Simulation summary

1. hexagonal ZrRuP: DFT (r2SCAN) quadrupole coupling size (Ru) 41.4 MHz, highest NQR line (Ru) 11.7 MHz
2. Sr2ZnSbO6 (R-3): DFT (r2SCAN) quadrupole coupling size (Zn) 0.738 MHz, highest NQR line (Zn) 0.221 MHz, field gradient Vzz (Sb) 1.15 ×10²¹ V/m², field gradient's asymmetry (Sb) 0.00, quadrupole coupling size (Sb) 15.1 MHz, highest NQR line (Sb) 4.54 MHz
3. HfTaB4 (P6/mmm): DFT (r2SCAN) quadrupole coupling size (Ta) 385 MHz, highest NQR line (Ta) 82.6 MHz, field gradient Vzz (B) 0.00 ×10²¹ V/m²
4. BaTaSe3 (P63/mmc): r2SCAN+rVV10 quadrupole coupling size (Ta) 2249 MHz, highest NQR line (Ta) 482 MHz, field gradient Vzz (Se) 3.76 ×10²¹ V/m², field gradient's asymmetry (Se) 0.38